Computed values

crystal  system  theory  calculated band gap (at the transition state) [eV]
polar orthorhombic (Pca21) ZrO2 with Al on 6.25% of the cation sites and F on 3.12% of the anion sites  stress-free, one quasi-random Zr30Al2O62F2 cell, uniform polarization reversal through the tetragonal structure  HSE06 on r²SCAN+rVV10 geometries  5.7